Na2ScCrSe4 [P2/m], S substituting for Se (next to 1 Cr, 3 Na and 2 Sc), 1 in 16 by PBEsol → net magnetic moment of the simulation cell (spin only) 12 μ_B, largest local spin magnetic moment μ_spin 2.919 μ_B